Simulation summary

At the RPBE level, one layer of pseudomorphic Rh on Ir(111) (remark: the added element's arrangement is assumed) shows a work function of 4.94 eV.
According to r²SCAN ΔSCF on r²SCAN+rVV10 geometries, an O atom (bonded to C, and to Cu of the surface) of intact adsorbed CF3COOH on adsorbate-free Cu(111) (surface coverage 1.14 nm⁻²) (remark: its lab check passed, but had no case like this) has a core-level O 1s binding energy (from the Fermi level, calibrated to one measured line) of 532.31 eV.
According to r²SCAN on r²SCAN+rVV10 geometries, a Hf atom (in C9H17HfN2O3; bonded to 2 N and 5 C, and to O of the surface) of the adsorbed product of the step O-Hf(C5H5)(NMe2)2* + O3 → O-Hf(C5H5)(NMe2)(NMeCH2-OOOH)* (earlier: HfCp(NMe2)3 binds at O-H and loses NMe2 as HNMe2) on α-cristobalite SiO2 (101) with silanol number αOH = 4.9 nm⁻² (single silanols) (surface coverage 0.61 nm⁻²) (remark: the product may have lower forms) has a Bader charge of Hf (ground state) of 2.37 e, a Bader charge of Hf (with the core hole, counting its charge) of 2.35 e and an adsorbate's gain of Bader electrons with the core hole (which overstates the charge transfer) of 0.21.
At the r²SCAN+rVV10 level, a freestanding HfO2 membrane with (001) faces and 2 cation layers, derived from the tetragonal P42/nmc polymorph (Miller indices referred to a 3.6 × 3.6 × 5.2 Å cell, clean surface, symmetry-constrained) (remark: not checked against measurements; keeps its phase only while its symmetry is held) shows an effective coordination number in cation layer 1 (counted from the surface, mean of both faces) of 4.3.
At the r2SCAN level, an O atom (bonded to 2 In and 1 Zn; 3.94 Å from the defect) at an O vacancy (charge +2; the missing O was bonded to 2 In and 1 Zn; nearest metals In at 1.9 Å, In at 2.3 Å, Zn at 2.4 Å, Ga at 3.4 Å and Ga at 3.5 Å) in amorphous InGaZnO4 (a-InGaZnO4) (remark: such values missed their lab check; a learned potential made the glass; includes a lasting rearrangement of the glass) shows a quadrupole coupling C_Q of ¹⁷O of 3.82 MHz and a field-gradient asymmetry η of 0.56.
According to rev-vdW-DF2//r²SCAN+rVV10, the reaction MoO2Cl2 → MoO2Cl2* (between the inhibitors) at a full inhibitor layer of ethanol (bound by EtOH → C2H5O* + ½ H2; 5.7 per nm²), less one molecule per cell, on bare Ru(0001) (1.57 nm² cell) (remark: not checked against measurements; the inhibitors move aside, over an unknown barrier; the top may be a constrained point on the way into the layer) has a transition-state energy (relative to the separated reactants) of -0.58 eV.
At the HSE06 level, a Mo-for-In substitution (MoIn) in c-diindium trioxide (lowest formation energy configuration for each q) (remark: the supercell may bias an open shell's anisotropy; not checked against measurements) shows a transition level above the valence band top at a hydrostatic volume change of -1.5% (+3/+2) of 1.529 eV, a transition level above the valence band top at a hydrostatic volume change of +1.5% (+3/+2) of 1.648 eV, a transition level above the valence band top at -2% biaxial strain in the (001) plane in the most favourable orientation (+3/+2) of 1.475 eV, a transition level above the valence band top at +2% biaxial strain in the (001) plane in the most favourable orientation (+3/+2) of 1.639 eV, a transition level above the valence band top at -1% strain under uniaxial stress along [110] in the most favourable orientation (+3/+2) of 1.568 eV and a transition level above the valence band top at +1% strain under uniaxial stress along [110] in the most favourable orientation (+3/+2) of 1.594 eV.
At the ωB97M-V/SMD//B3LYP-D4 level, the combined attack of HF and H3O⁺ on a Si(OSiH3)2(OH)-OSiH3 cluster representing SiO2 with Si–O bond rupture in aqueous medium (microsolvated by 3 additional H2O, c(preassociated etchant) = 1 mol/L, associative path) (remark: this method missed its lab check) shows an electronic energy of the product complex relative to the separated reactants of -60.3 kJ/mol.
At the PBE0-D3(BJ)/SMD//B3LYP-D4 level, acid hydrolysis of the Si–N bond in the silicon nitride cluster model Si(OH)3-NH2 by H3O⁺ in aqueous solution (with 3 extra explicit water molecules and 1 M etchant, via an associative route) (remark: this method missed its lab check; ωB97M-V's Si-N barriers are far below those from measured etch rates) shows a Gibbs energy barrier at 25 °C (largest rise from the reactants or any minimum reached first) of 29.0 kJ/mol and a log10 of the Eyring rate per bond in s⁻¹ (25 °C, 1 mol/L of etchant) of 7.7.
At the r2SCAN level, the complex formed by an O self-interstitial and H in an interstitial position (O_i–H_i) in sapphire (aluminum(III) oxide) (charge +1, C1 symmetry, local vibrational mode: the highest of 4, mainly a stretch of O-H) shows a share of the mode's kinetic energy (on the defect's H) of 0.92, a share of the mode's kinetic energy (on an O 1.05 Å from the defect's H) of 0.07 and an angle of the motion from the c axis (for the defect's H) of 41 degrees.
At the PBEsol level, wurtzite GaN with Mg on 25% of the cation sites and Hf on 25% of the cation sites (stress-free, one quasi-random Ga24Mg12Hf12N48 cell, single domain) (remark: the same calculation in r2SCAN+rVV10 missed its lab check) shows a piezoelectric constant d33 of 28.5 pm/V, a piezoelectric constant d31 of -9.9 pm/V, a piezoelectric constant d15 of -3.6 pm/V and a piezoelectric constant d33,f of a clamped film (along c) of 15.17 pm/V.
According to r²SCAN on HSE06 geometries, the complex formed by H in an interstitial position and a N vacancy (H_i–V_N) in sinoite (disilicon dinitride oxide) (charge -1, spin 1/2, about C1 symmetry, nucleus: O with 2 Si at 1.62 to 1.66 Å, 1.66 Å from the atom with the most spin) (remark: this charge is never the stable one) has a quadrupole coupling eQVzz/h of ¹⁷O of -4.17 MHz and a net spin on the atom (in its Voronoi cell) of 0.020 electrons.
According to rev-vdW-DF2, double-layer α-In2Se3 with an AbBcA lower layer (4-fold side down) and a BaCcB upper layer (4-fold side up) (+4% in-plane biaxial strain, sites labeled bottom to top, uppercase for anions and lowercase for cations) (remark: not checked against measurements; rough, as the gap is nearly or fully closed; sensitive to the choice of valence shells) has an interlayer spacing between the facing atomic planes of 2.799 Å.
According to r²SCAN+rVV10, perovskite SrTiO3 ((111) film at +3% biaxial strain, space group Cc) (remark: not checked against measurements) has a mean bond length of Sr of 2.770 Å, a shortest bond of Sr of 2.638 Å, an effective coordination number of Sr of 11.3, a largest displacement of Sr from its ideal site of 0.15 Å, a mean bond length of Ti of 1.950 Å and a shortest bond of Ti of 1.865 Å.
At the HSE06-D3(BJ)//r²SCAN+rVV10 level, the etch step (*Ge)(*GeH)(*Si)Si(OH) + HF(g) → (*GeH)(*Si)SiF(OH) + *GeH (HF breaking the Si-Ge back bond) on Si0.5Ge0.5(100) with Si–OH and Ge–H on every dimer, alternating between the two sides of the row (reacting Si initially bonded to O (1.66 Å), Si (2.36 Å), Ge (2.39 Å) and Ge (2.47 Å), breaking the 2.39 Å bond, cell area 1.22 nm²) (remark: not checked against measurements; one random arrangement of the alloy) shows an adsorption energy before reaction (negative if bound) of -0.65 eV and a reaction energy (from the separated reactants to the product) of -0.57 eV.
At the r2SCAN level, an O vacancy in amorphous In-Ga-Zn oxide (In:Ga:Zn = 1:3:2) (Fermi level at the conduction band minimum, against ½O2) (remark: a learned potential made the glass; not checked against measurements) shows a standard deviation over samples of the lowest formation energy plus long-range migration barrier (charge +2) of 0.15 eV.
At the r²SCAN+rVV10 level, H2S adsorbed on 4H-SiC(0001), with one OH on each top Si atom (coverage 1.02 per nm², intact) (remark: an idealized termination) shows a net Bader charge on the adsorbate of 0.01 e and a vacuum level shift on adsorption of 0.03 eV.
According to LAK on r²SCAN geometries, an H atom (neighbours Zn at 1.69 Å (which has 3 O), In at 1.80 Å (4 O); nearest O at 2.59 and 2.70 Å) at an O vacancy holding two H (charge 0; as two H on metals; the missing O was bonded to 3 In and 1 Zn; nearest metals In at 2.1 Å, Zn at 2.3 Å, In at 2.5 Å, In at 2.6 Å and Zn at 3.4 Å) in amorphous In-Ga-Zn oxide (In:Ga:Zn = 1:1:2) (remark: such values missed their lab check, which had only other elements; a learned potential made the glass; includes a lasting rearrangement of the glass) has a quadrupole coupling C_Q of ²H of 0.063 MHz and a field-gradient asymmetry η of 0.47.
According to optB88-vdW//rev-vdW-DF2, the reaction MoOBr3* → MoOBr2* + Br* on Si-terminated Mo3Si(110) (remark: the same calculation in rev-vdW-DF2 missed its lab check; no saddle, as the path falls straight to the products) has an energy of the proposed path's top above the adsorbed reactant of 0.01 eV.
According to CCSD(T)//ωB97X-D3(BJ), the reaction Ru(N2)(g) → Ru(g) + N2(g) (remark: not checked against measurements; an atom's spin-orbit lowering may be too small) has a bond dissociation energy at 0 K of 0.45 eV.
At the optB86b-vdW level, a van der Waals heterostructure of monolayer WSe2 on polar monolayer In2S3 (α-In2Se3 structure) (2×2 on √3×√3 cells, rotated by 30°, the polar layer strained to fit, as the polar layer's dipole switches from away from WSe2 to toward it) (remark: not checked against measurements; rough, as the gap is nearly or fully closed) shows a change in energy of 1.23 meV/Å², a change in the conduction band offset (WSe2's edge minus the polar layer's) of -1.101 eV and a change in the mean electrostatic potential at WSe2's atoms relative to the polar layer's of 1.068 V.
At the HSE06 level, interstitial O2 in amorphous In-Ga-O (In:Ga = 1:1) (adjacent to a void, where the charge 0 state is a triplet O2 molecule with no metal bound to either O) (remark: a learned potential made the glass; not checked against measurements, and a related check on crystals missed; one site in one model) shows a transition level below conduction band (0/-2) of 0.79 eV, a transition level below conduction band (0/-1) of 0.91 eV and a transition level below conduction band (-1/-2) of 0.66 eV.
At the B3LYP-D4/C-PCM level, the first intermediate in the aqueous cleavage of the Si-O bond of SiF3-OAs(OH)2 (a cluster model of arsenic-doped oxide) by HF with H3O⁺ (3 further explicit waters, etchant at 1 mol/L, its parts already together, associative path; at this point: adduct) shows a Si-O distance (bond to the leaving group) of 1.650 Å.
According to rev-vdW-DF2 on r²SCAN+rVV10 geometries, the reaction Ta-O + H2 → Ta-H + H-O of one molecule with one Ta-O bond in non-crystalline Ta2O5 (for one representative 2.05 Å Ta–O bond, attacked Ta coordinated by 6 O, leaving O by 3 Ta, at 108° and 124° to the breaking bond) (remark: barely checked against measurements; a learned potential made the glass; probably about 0.2 eV too low, to judge by coupled cluster on molecules; the search is unsure in glasses with a metal; reducing the cations instead may be far more favourable; the attacked bond doesn't fully break; a higher saddle may lie on the way) has a transition-state energy (relative to the free gas and the empty glass) of 1.93 eV and an activation barrier (from the molecule's lowest state beside the bond) of 1.33 eV.